DFT results

| formula | system | theory | remark | result |
|---|---|---|---|---|
| 2×1-reconstructed Si$_{0.5}$Ge$_{0.5}$(100) surface, one Cl per dimer atom | etch step (*Si)SiCl3 + H(g) → *Si• + SiHCl3(g) (H• breaking the last Si-Si back bond; once the site has reacted with 2 Cl2), simulation cell with a 1.22 nm² cross-section parallel to the surface | r²SCAN+rVV10 | includes the strain of a crowded layer; one random arrangement of the alloy | zero-point energy contribution to the adsorption energy prior to reaction 0.03 eV |
| gas-phase reaction VCl3(NCO) → VCl3 + NCO | - | ωB97M-V//PBE0-D3(BJ) | not checked against measurements; unsure, as CCSD(T) disagrees | bond dissociation enthalpy, ΔH_298 285.9 kJ/mol; G(products) − G(reactants) at 298 K and 1 bar 239 kJ/mol; G(products) − G(reactants) at 500 K and 1 bar 205 kJ/mol; G(products) − G(reactants) at 700 K and 1 bar 172 kJ/mol |
| amorphous In-Ga-Zn oxide (In:Ga:Zn = 1:1:2) | Zn atom (neighbours O at 1.89, 1.94, 2.03 and 2.22 Å; nearest metal Ga at 3.22 Å; 2.47 Å from the defect) at interstitial H (charge +1; as a hydroxyl; nearest metals In at 2.5 Å, Zn at 2.5 Å, Zn at 2.5 Å, Ga at 2.9 Å and In at 3.2 Å) | LAK ΔSCF on r²SCAN geometries | not checked against measurements; a learned potential made the glass; without the cell's charged background, about 0.2 eV higher per unit of positive charge | Zn 2p core-level binding energy shift relative to the Zn average in the defect-free film 0.59 eV |
| the gas-phase ion-pair formation e⁻ + IrO4 → IrO3⁺ + O⁻ + e⁻ | - | r²SCAN-D4//ωB97X-D3(BJ) | not checked against measurements | 0 K thermochemical limit for the reaction 12.03 eV |